PBEsol on rescaled r²SCAN geometries gives an extra Cl atom in amorphous Ta50Si20N30 (in one cell, at the most stable site, with nearby atoms Ta 2.54, Ta 2.60, N 2.72, Ta 2.77, Ta 2.87, N 2.88, Ta 2.88, N 2.92 Å away, without zero-point energy) (remark: not checked against measurements; a site's energy may be too low, if the glass itself settled; a most stable site has a host atom moved to another place, and a lower one may have been missed; a learned potential made the glass) a solution energy at the most stable site (per atom, from Cl2 gas) of -0.09 eV. optB88-vdW//rev-vdW-DF2 predicts that the reaction O2* → 2 O* on Ir(111) precovered with 1.2 (Cp) per nm² (1.61 nm² cell) (remark: the same calculation in rev-vdW-DF2 missed its lab check on clean surfaces' barriers; the clean surface's cell may differ in width) has an energy of the transition state less that on the clean surface, both relative to the gas of -0.07 eV. r2SCAN predicts that a Ge dangling bond (backed by two Si and one Ge) with added OH near the interface of SiO2 on relaxed Si0.25Ge0.75(001) (1.4 angstroms inside the Si0.25Ge0.75 from interface 1) (remark: one site in one model; its depth differs with its charge; this method missed its lab check) has a O-H bond length (charge state 0) of 0.966 Å, a harmonic O-H stretch wavenumber (charge state 0) of 3681 cm-1, an anharmonic O-H stretch wavenumber (charge state 0) of 3460 cm-1, a harmonic O-D stretch wavenumber (charge state 0) of 2680 cm-1 and an anharmonic O-D stretch wavenumber (charge state 0) of 2563 cm-1. HSE06 gives the titanium-yttrium pair (TiHf–YHf) in HfO2 [Pca2_1] (charge 0, spin 1/2, about C1 symmetry, nucleus: Hf with 7 O at 2.04 to 2.22 Å, 3.19 Å from the atom with the most spin) (remark: a lower, rearranged state exists; the electron may be partly the host's own) a net spin on the atom (in its Voronoi cell) of -0.005 electrons and a net d spin on the atom (in its PAW sphere) of -0.004 electrons. HISS predicts that tin-site manganese (MnSn) in cassiterite (SnO2) (total magnetization (μB): 4 for q = +1, 3 for q = 0) (remark: such values missed their lab check) has a relaxation energy (charge +1, from the geometry of charge 0) of 1.24 eV, a Huang Rhys factor (charge +1, from the geometry of charge 0) of 36, an effective phonon energy (charge +1, along the +1/0 configuration coordinate) of 29 meV, a relaxation energy (charge 0, from the geometry of charge +1) of 1.32 eV, a Huang Rhys factor (charge 0, from the geometry of charge +1) of 36 and an effective phonon energy (charge 0, along the +1/0 configuration coordinate) of 32 meV. r²SCAN+rVV10 gives Cu substituting for Mo at the coincidence interface of tetragonal MoSi2(110) with bilayer graphene (solute on the most compressed Mo site, 0.71 nm² per solute atom, 4:13 surface-cell match, 13.9° rotation, graphene strain 2.1% and 1.8%) (remark: not checked against measurements; an idealized interface, with no sites tried inside the graphene) a segregation energy from a substitutional site in bulk MoSi2 (negative if bound) of -0.22 eV. r²SCAN+rVV10 predicts that the etch step *SbH2 + *SbH → *Sb + SbH3(g) (SbH3 forming from SbH2 and a neighbouring SbH; once the site has reacted with 3 HBr) on unpassivated GaSb(110) surface (A_cell = 1.58 nm²) (remark: other bonds change too; the initial surface may have a lower form) has a zero-point correction to the reaction energy (to the separated products) of -0.04 eV. r²SCAN molecular dynamics predicts that the recoil ejection of Zr from the surface of fluorine-modified monoclinic ZrO2(-111) (formerly bare, O substituted by 2 F, 3.0 per nm²) (Zr given 20.15 eV along the outward surface normal, 4 Zr-O and 3 Zr-F bonds to the rest of the surface, Δz = 1.76 Å below the highest atom, 1.33 nm² cell, 0 K, single run) has a gain in potential energy (at 118.5 fs) of 11.22 eV, a gain in potential energy (at 158.9 fs) of 13.36 eV and a gain in potential energy (at 193.16 fs) of 12.71 eV. LAK on r²SCAN geometries predicts that fluorine-doped α-Ga2O3 (R-3c), 2.08% O-site substitution, 1.3×10²¹ cm⁻³ (periodic dopants in the neutral charge state, lattice vectors of the r2SCAN-relaxed undoped host, spin-orbit effects omitted) (remark: not checked against measurements) has a shift of the valence band edge on doping (aligned at the host's cores) of -0.041 eV, a spectral weight kept by the valence band edge of 95 %, a share of the valence band edge on F of 0.1 %, a shift of the conduction band edge on doping (aligned at the host's cores) of -0.107 eV, a spectral weight kept by the conduction band edge of 99 % and a share of the conduction band edge on F of 0.5 %. B3LYP-D4/C-PCM gives the second transition state in the aqueous oxidation of the Si-H bond of SiH(NH2)2-H (a cluster model of hydrogen-rich nitride or polysilazane) by H2O2 (3 further explicit waters, etchant at 1 mol/L, multistep oxidation; at this point: 2 H transfers) a Si-H distance (bond to the leaving group) of 1.477 Å and a magnitude of the imaginary frequency of 298 cm-1. HSE06-D3(BJ)//r²SCAN+rVV10 with a ωB97M-V cluster correction gives the etch step (*Ge)GeF3 + HCl(g) → *GeH + GeClF3(g) (HCl breaking the last Ge-Ge back bond; once the site has reacted with 2 F2) on dimerized Ge(100)-(2×1) with one terminal Ge-F bond per dimer atom (A_cell = 1.28 nm²) (remark: not checked against measurements; may include the relief of strain in an etched pit; other bonds change too) a reaction energy (from the separated reactants to the separated products) of 1.36 eV and a reaction energy (from the separated reactants to the adsorbed products, before desorption) of 0.77 eV. ωB97M-V//ωB97X-D3(BJ) gives the gas-phase ligand exchange MoO2(acac)2 + SiH2I2 → MoO2(acac)I + SiH2IOC(CH3)(CHC(CH3)(O)) (acac: acetylacetonate) (remark: not checked against measurements) a reaction enthalpy at 298 K of 18.3 kJ/mol, a Gibbs energy of reaction at 100 °C and 1 bar of 9.4 kJ/mol, a Gibbs energy of reaction at 200 °C and 1 bar of 7.2 kJ/mol, a Gibbs energy of reaction at 300 °C and 1 bar of 5.0 kJ/mol and a Gibbs energy of reaction at 400 °C and 1 bar of 2.8 kJ/mol.